CaCdGe in P-62m, No. 189 was studied in DFT (r2SCAN), where its vib. free energy (50 K) equals 24 meV/atom, its vib. free energy (100 K) equals 19 meV/atom, its vib. free energy (200 K) equals -4 meV/atom, its vib. free energy (298 K) equals -39 meV/atom, its vib. free energy (600 K) equals -189 meV/atom and its vib. free energy (1000 K) equals -448 meV/atom.